DFT results

- the reaction Ru(dmbd)(CO)3* → Ru(dmbd)(CO)2* + CO* on Ru(10-15) precovered with 5.9 O per nm², 1.69 nm² cell, dmbd: 2,3-dimethylbutadiene: rev-vdW-DF2 (remark: this method missed its lab check on clean surfaces' barriers; the search may have missed a lower arrangement of the layer; the clean surface was searched harder than the layer; it binds differently on the clean surface) ΔΔE_TS (covered − clean, each vs. gas phase) 1.69 eV
- quartz (SiO2) in P3221, #154, rhenium atom occupying a silicon lattice site, charge +1, spin 1, about C2 symmetry, nucleus: Si with 4 O at 1.60 to 1.66 Å, 3.21 Å from the atom with the most spin, mean of 2 alike: DFT-HSE06 (remark: the isotropic part lacks core polarization) eigenvalue of A(²⁹Si) closest to zero -9.40 MHz, middle principal silicon-29 HFC value by magnitude -9.77 MHz, largest-magnitude principal value of the ²⁹Si hyperfine tensor -13.3 MHz
- amorphous mixed oxide of indium, gallium and zinc in the atomic proportions 3:2:1, O atom (neighbours Ga at 1.85 Å (which has 4 O), Zn at 1.92 Å (5 O), In at 2.39 Å (5 O), In at 2.43 Å (6 O)), defect-free, quenched sample 8, 1 eV broadening, energy scale calibrated to ZnO's measured peak: r2SCAN with half a core hole (remark: such values missed their lab check; a learned potential made the glass) photon energy at which the O K-edge absorption cross section first reaches 0.25 Mb 531.66 eV, E_centroid (O K-edge XAS, 528–548 eV) 538.83 eV, X-ray absorption peak energy Ep (O K edge, 1st of 2 peaks) 534.1 eV, energy position of oxygen K-edge XANES peak 2 of 2 537.8 eV
- wurtzite GaN in P63mc, #186, boron atom occupying a gallium lattice site adjacent to the gallium self-interstitial, charge 0, spin 1/2, about Cs symmetry, nucleus: Ga with 3 N at 1.93 to 1.95 Å and 1 B at 2.02 Å, 2.74 Å from the atom with the most spin: r2SCAN on HSE06 geometries (remark: the isotropic part lacks core polarization; in a test radical the isotropic part was over 25% off the all-electron value) ⁶⁹Ga isotropic hyperfine coupling 905 MHz, axial hyperfine coupling constant b of ⁶⁹Ga (with A∥ = a + 2b) 61.2 MHz
- fluorinated anatase TiO2(101), with 5.2 terminal F and 5.2 bridging F per nm², N atom (bonded to 2 C, and to Ti of the surface) of intact adsorbed pyridine, coverage 0.86 per nm²: r2SCAN ΔSCF on r2SCAN+rVV10 geometries (remark: not checked against measurements) CLS of N 1s relative to N bonded to 2 C in pyridine vapour 1.46 eV, initial-state part of the N 1s shift (relative to N bonded to 2 C in gaseous pyridine) 3.19 eV, final-state (screening) part of the N 1s shift (relative to N bonded to 2 C in gaseous pyridine) -1.73 eV
- amorphous In-Ga-Zn oxide (In:Ga:Zn = 2:3:1), 12 non-hydroxyl O atoms (those within 4 Å of the defect) at interstitial H (charge +1; as a hydroxyl; nearest metals Ga at 2.3 Å, In at 2.6 Å, In at 2.7 Å, In at 2.9 Å and In at 2.9 Å): DFT-r2SCAN (remark: not checked against measurements; a learned potential made the glass; without the cell's charged background, about 0.2 eV higher per unit of positive charge) mean initial-state ΔEB(O 1s) relative to the same atoms with no defect 0.09 eV
- clean amorphous HfO2 after replacing O with 2 Cl at 7.5 nm⁻², recoil ejection of HfCl3 from the surface, kick along the outward normal to the group HfCl3 as a whole, which has 3 Hf-Cl bonds to the surface and whose Hf lies 1.39 Å below the highest atom, 1.19 nm² cell at 0 K, one trajectory after a recoil of 4.456 eV, the departing fragment being the kicked atoms with any ligands that hung on them, less any that have broken away: r2SCAN molecular dynamics (remark: a learned potential made the glass) height of the departing fragment above its starting position at 32.04 fs 0.55 Å, height of the departing fragment above its starting position at 62.04 fs 1.02 Å, height of the departing fragment above its starting position at 95.04 fs 1.51 Å, height of the departing fragment above its starting position at 134.04 fs 2.04 Å, height of the departing fragment above its starting position at 173.04 fs 2.51 Å, height of the departing fragment above its starting position at 218.04 fs 3.02 Å
- N vacancy close to the Si3N4/Al0.25Ga0.75N interface for the two polar orientations of Al0.25Ga0.75N, 1.2 Å into the amorphous Si3N4 from interface 1, the metal face, (0001), of Al0.25Ga0.75N against Si3N4: HISS (remark: one site in one model; the same calculation in HSE06 missed its lab check) (+3/+1) charge transition level above the VBM of Al0.25Ga0.75N 1.45 eV, (+1/0) charge transition level above the VBM of Al0.25Ga0.75N 3.39 eV, (0/-1) charge transition level above the VBM of Al0.25Ga0.75N 3.63 eV
- glassy In2O3, In atom (bonded to 5 O; 3.64 Å from the defect) at an O vacancy holding one H (charge +1; as H on metal; the missing O was bonded to 4 In; nearest metals In at 2.0 Å, In at 2.1 Å, In at 2.2 Å, In at 2.9 Å and In at 3.5 Å): HSE06 on r2SCAN geometries (remark: such values missed their lab check, which had only other elements; a learned potential made the glass) ¹¹⁵In NMR quadrupolar coupling parameter C_Q -108 MHz
- the gas-phase ligand exchange HfCl4 + BBr3 → HfBrCl3 + BBr2Cl: transition-state theory with Eckart tunneling on r2SCAN-D4//ωB97X-D3(BJ) (remark: not checked against measurements) log10(k∞/cm³ molecule⁻¹ s⁻¹) at 100 °C -17.0, log10(k∞/cm³ molecule⁻¹ s⁻¹) at 200 °C -16.6, log10(k∞/cm³ molecule⁻¹ s⁻¹) at 300 °C -16.3, log10(k∞/cm³ molecule⁻¹ s⁻¹) at 400 °C -16.1
- RhF3 adsorbate on the RhAl(110) slab with mixed Al–Rh termination and a pre-existing Cl adlayer of 3.0 atoms/nm², 1.01 nm² cell: rev-vdW-DF2 shortest rhodium-rhodium bond from adsorbate to surface 2.54 Å, minimum bond length from adsorbed-species rhodium to surface aluminum 3.10 Å, minimum bond length from adsorbed-species fluorine to surface aluminum 1.81 Å, length of the longest Rh-F bond within the adsorbed species 2.11 Å
- bare CoSi2(111), ending in a Si-Co-Si trilayer, ordered monolayer of the amine C4H11N (R-NH2 → RNH2*, R = butyl), 4.1 molecules per nm², 2 per cell: optB88-vdW on rev-vdW-DF2 geometries (remark: this kind of calculation missed its lab check; such changes were mostly too negative; noisy by about 0.05 eV; not every molecule is bonded to the surface) overlayer-induced change in work function ΔW -2.36 eV
- t-Hf0.5Zr0.5O2 (101) slab in vacuum (P42/nmc, 6 cation layers), indexed on a 3.6 × 3.6 × 5.2 Å cell, Hf and Zr in alternate planes, bare, doped with 1 La for Hf and 1 F for O per 45 Å² cell, dopants in the outermost cation layer: r2SCAN+rVV10 (remark: not checked against measurements; the doped film is only metastable; the k-mesh can miss a band edge) ionisation energy I for the face near the dopant sites 6.67 eV, energy from the valence band maximum to the vacuum level at the far face 7.15 eV, surface electron affinity on the side of the slab closer to the dopants 2.33 eV, surface electron affinity on the side of the slab furthest from the dopant atoms 2.81 eV, calculated energy gap (counting any surface states) 4.34 eV
- (V_N + H) near the interface of polar-oriented GaN with overlying SiO2, 1.3 Å into the GaN from interface 1, the Ga face, (0001), of GaN against SiO2: DFT-HSE06 (remark: one site in one model; the defect moves or rebonds away from this site; includes a wider rearrangement of the stack; an unsure charge correction; its depth differs with its charge; not checked against measurements) hydrogen binding energy (positive when bound, relative to the free atom) for a charge-conserving reaction at q = +2 2.67 eV, H binding energy Eb (free-atom reference, positive if bound, EF at GaN midgap) 1.92 eV
- •N≡Si2Ga dangling bond with an added H, near the interface of Si3N4 on polar-face GaN, 1.1 Å into the amorphous Si3N4 from interface 1, the Ga face, (0001), of GaN against Si3N4: DFT-HSE06 (remark: one site in one model; a lower structure may be missing; not checked against measurements) defect passivation energy with a reservoir of H2 molecules and a mid-gap Fermi level in GaN (negative for an exothermic reaction) -1.87 eV
- the gas-phase protolysis SiCl(CH3)3 + HBr → SiBrCl(CH3)2 + CH4: ωB97M-V//ωB97X-D3(BJ) ΔrH(298 K) -93.8 kJ/mol, Gibbs free energy of the products relative to the reactants at 100 °C and 1 bar -94.5 kJ/mol, Gibbs free energy of the products relative to the reactants at 200 °C and 1 bar -94.4 kJ/mol, Gibbs free energy of the products relative to the reactants at 300 °C and 1 bar -94.1 kJ/mol, Gibbs free energy of the products relative to the reactants at 400 °C and 1 bar -93.7 kJ/mol
- Ni2Al3 in P-3m1, #164, beryllium diffusion by exchange with a vacancy, on Ni's site, paired with a vacancy of Ni, rich limits set by the pure elements or spontaneous vacancies, ignoring other compounds: RPBE on r2SCAN geometries (remark: the same calculation in r2SCAN missed its lab check; the whole cell distorts, so it may depend on the cell's size; an upper bound; diffusion in real samples may be far faster) Q with thermal equilibrium vacancies (Ni-rich limit) 4.22 eV, Q with thermal equilibrium vacancies (Al-rich limit) 2.73 eV
- amorphous In-Ga-Zn oxide (In:Ga:Zn = 1:4:1), O atom (neighbours Ga at 1.87 Å (which has 4 O), In at 2.11 Å (5 O), In at 2.22 Å (5 O); 2.62 Å from the defect) at an O vacancy holding one H (charge +1; as H on metal; the missing O was bonded to 1 In and 2 Ga; nearest metals Ga at 1.8 Å, Ga at 1.9 Å, In at 2.4 Å, Ga at 3.2 Å and Ga at 3.5 Å): LAK on r2SCAN geometries (remark: such values missed their lab check; a learned potential made the glass; the sign means little, as η is near 1) nuclear quadrupole coupling constant C_Q of ¹⁷O 5.11 MHz, electric field gradient asymmetry parameter 0.93
- V2AlC in P63/mmc, #194, zinc atom occupying a carbon lattice site: PBEsol on r2SCAN geometries (remark: not checked against measurements) Zn impurity formation energy, referenced to bulk Zn and diamond 5.86 eV
- rearranged form of bare β-Si3N4(0001), after replacing 4.0 N per nm² by 3 Br each, removal of one surface atom as SiBr4(g), 1.50 nm² cell: rev-vdW-DF2//r2SCAN+rVV10 (remark: not checked against measurements; a rebuilt layer, which a real surface needn't reach; an upper bound) removal energy at the easiest site found, with any ligands taken from the surface 1.57 eV
- Au on Si's site near the interface of pseudomorphic Si0.75Ge0.25 on Si(001), 2.0 Å into the Si from interface 1, at a site bonded to 4 Si: DFT-HSE06 (remark: one site in one model) (+1/0) charge transition level above the VBM of Si0.75Ge0.25 0.05 eV, Ec − E(+1/0), Si0.75Ge0.25 0.86 eV, thermodynamic transition level ε(+1/0) relative to the Si valence band maximum 0.31 eV, Ec − E(+1/0), Si 0.82 eV, (0/-1) charge transition level above the VBM of Si0.75Ge0.25 0.37 eV, Ec − E(0/-1), Si0.75Ge0.25 0.55 eV
- Al(CH3)3_ad → Al(CH3)2_ad + CH3_ad on Ti-precovered Al3Ti(110) (Al-term., 17.9 Ti_ad/nm²), 1.4 nm² cell: harmonic transition-state theory on r2SCAN+rVV10//rev-vdW-DF2 (remark: the same calculation in rev-vdW-DF2 missed its lab check on clean surfaces' barriers; the surface itself rearranges; the program warned about an electronic state; the layer rearranges into a lower form than its reference; no saddle was found on the path) common logarithm of the rate constant of the back reaction in s⁻¹ per site, at 300 °C and unit coverages 1.9
- P-4m2 GaAlAs2 with 6.8×10²⁰ Be atoms/cm³ occupying 6.25% of the Al positions, ordered alloy, periodic array of neutral dopants, at the undoped r2SCAN lattice, no spin-orbit coupling: LAK on r2SCAN geometries (remark: not checked against measurements) host-core-aligned shift of the valence band maximum (VBM) with doping 0.082 eV, unfolded weight at the valence band edge Ev 99 %, atom-projected weight of Be at the valence band edge EV 0.8 %, ΔE_CBM (doped minus undoped, host cores aligned) 0.041 eV, unfolded weight at the conduction band edge Ec 100 %, Be contribution to the conduction band minimum 0.3 %
- initially bare Ge(100), with buckled dimers (p(2×2)), then modified (added HCl: 6.3 per nm²), recoil ejection of GeHCl2 from the surface, kick along the outward normal to the group GeHCl2 as a whole, which has 1 Ge-Ge bond to the surface and whose Ge lies 1.80 Å below the highest atom, 1.28 nm² cell at 0 K: PBEsol on r2SCAN geometries (remark: the same calculation in r2SCAN missed its lab check on differences between elements' cohesive energies) energy cost of removing a neutral GeHCl2 group with both fragment and surface held rigid 2.35 eV